## ruthenium (P63/mmc), interstitial H paired with interstitial N, supercell: 96 sites, separation: 5.06 Å, shared host neighbors: none, Ru neighbors: 6 for H, 6 for N
PBEsol on rescaled r2SCAN geometries results
remark: not checked against measurements
E_bind (> 0 attractive, < 0 repulsive): -0.015 eV

## one Cs atom on free-standing monolayer 1H-MoTe2 with two Te vacancies, one in each face and as close as they can be
HSE06+rVV10 on r2SCAN+rVV10 geometries results
remark: the same calculation in r2SCAN+rVV10 missed its lab check
adsorption energy at the most stable site, relative to the isolated atom (positive = bound): 2.91 eV
ETS − E_free atom for penetration through the sheet: -1.77 eV
energy at the most stable site relative to an adatom on the pristine sheet: -1.12 eV
ΔETS for passing through the sheet (ref. adatom on pristine sheet): 0.02 eV

## Ti adatom on freestanding pristine 1H-MoS2 monolayer, biaxially stretched by 4%
RPBE on r2SCAN+rVV10 geometries results
remark: the same calculation in r2SCAN+rVV10 missed its lab check
adsorption energy at the most stable site, relative to the isolated atom (positive = bound): 2.45 eV

## one In atom on free-standing pristine monolayer 1H-MoS2, at 2% biaxial tension
HSE06+rVV10 on r2SCAN+rVV10 geometries results
remark: the same calculation in r2SCAN+rVV10 missed its lab check
adsorption energy at the most stable site, relative to the isolated atom (positive = bound): 1.84 eV
ETS − E_free atom for penetration through the sheet: 3.26 eV

## one Ca atom on free-standing monolayer InSe with one Se vacancy in the upper face
HSE06+rVV10 on r2SCAN+rVV10 geometries results
remark: the same calculation in r2SCAN+rVV10 missed its lab check; a lower state that displaces an atom of the sheet isn't counted
adsorption energy at the most stable site, relative to the isolated atom (positive = bound): 2.98 eV
energy at the most stable site relative to an adatom on the pristine sheet: -1.85 eV

## single Hf atom on free-standing 1H-MoS2 monolayer with a double O_S substitution at one S column
HSE06+rVV10 on r2SCAN+rVV10 geometries results
remark: the same calculation in r2SCAN+rVV10 missed its lab check; the atom pulls one of the sheet's from its place
adsorption energy at the most stable site, relative to the isolated atom (positive = bound): 5.46 eV
ETS − E_free atom for penetration through the sheet: -2.88 eV
energy at the most stable site relative to an adatom on the pristine sheet: -2.83 eV
ΔETS for passing through the sheet (ref. adatom on pristine sheet): -0.24 eV

## one Re atom on free-standing monolayer 1H-MoTe2 with one Mo vacancy
RPBE on r2SCAN+rVV10 geometries results
remark: the same calculation in r2SCAN+rVV10 missed its lab check
adsorption energy at the most stable site, relative to the isolated atom (positive = bound): 9.23 eV
ETS − E_free atom for penetration through the sheet: -3.46 eV
energy at the most stable site relative to an adatom on the pristine sheet: -8.49 eV
ΔETS for passing through the sheet (ref. adatom on pristine sheet): -2.72 eV

## molybdenum (Im-3m), Ru_Mo–Cl_Mo defect pair, 108 sites, pair separation 4.76 Å, site-to-site distance 4.46 Å, zero shared host neighbours
RPBE on rescaled r2SCAN geometries results
remark: the same calculation in r2SCAN missed its lab check on indium's pairs in Cu and Ag
E_bind (> 0 attractive, < 0 repulsive): 0.030 eV

## Na adatom on freestanding 1H-MoS2 (monolayer, ε = 4% biaxial tension) with one S vacancy on each side, nearest to each other
RPBE on r2SCAN+rVV10 geometries results
remark: the same calculation in r2SCAN+rVV10 missed its lab check
adsorption energy at the most stable site, relative to the isolated atom (positive = bound): 2.12 eV
energy at the most stable site relative to an adatom on the pristine sheet: -0.64 eV

## CuAl2 (I4/mcm), Ti-N pair (Ti on Al's site and interstitial N), θ phase structure, 96-site supercell, 1.92 Å apart, sharing 1 host neighbour, N beside 3 Al
DFT-r2SCAN results
remark: not checked against measurements; may not be converged with the k-mesh
E_bind (> 0 attractive, < 0 repulsive): -0.001 eV

## copper (Fm-3m), interstitial O paired with Mn substituting for Cu, supercell of 108 sites, pair distance 4.07 Å, 1 shared host neighbour, O with 6 neighbouring Cu
DFT-r2SCAN results
remark: not checked against measurements
E_bind (> 0 attractive, < 0 repulsive): 0.021 eV

## ruthenium aluminide (Pm-3m), pair of C atoms occupying interstitial sites, CsCl-type host, 108-site supercell, C–C distance 3.64 Å, 1 host neighbour shared, environment of each C 2 Al + 4 Ru
RPBE on rescaled r2SCAN geometries results
remark: not checked against measurements
E_bind (> 0 attractive, < 0 repulsive): -0.132 eV

## single Y atom on free-standing graphene with a six-atom vacancy (one ring removed) whose 6 edge atoms are each terminated by one F
RPBE on r2SCAN+rVV10 geometries results
remark: the same calculation in r2SCAN+rVV10 missed its lab check; a lower state that displaces an atom of the sheet isn't counted
adsorption energy at the most stable site, relative to the isolated atom (positive = bound): 1.51 eV
energy at the most stable site relative to an adatom on the pristine sheet: -0.56 eV

## rhodium (Fm-3m), interstitial N paired with Cu substituting for Rh, 108-site supercell, pair separation 3.32 Å, 3 common host neighbors, N coordinated by 6 Rh
DFT-r2SCAN results
remark: not checked against measurements
E_bind (> 0 attractive, < 0 repulsive): 0.176 eV

## F/1H-MoS2 (one F atom, pristine free-standing monolayer)
r2SCAN+rVV10 results
remark: barely checked against measurements
adsorption energy at the most favorable site (isolated-atom reference, positive if exothermic): 1.38 eV
deepest-site energy referenced to half the gas-phase F2 energy, negative if favorable: -0.54 eV

## one N atom on free-standing monolayer h-BN with a 21.8° tilt boundary of pentagons and heptagons, with B-B bonds, the relaxed defect's two sides differ, and one is called the upper
HSE06-D3(BJ) on r2SCAN+rVV10 geometries results
remark: barely checked against measurements
adsorption energy at the most favorable site (isolated-atom reference, positive if exothermic): 4.45 eV
deepest-site energy referenced to half the gas-phase N2 energy, negative if favorable: 0.43 eV
energy relative to an adatom on the pristine sheet, at its deepest site: -4.25 eV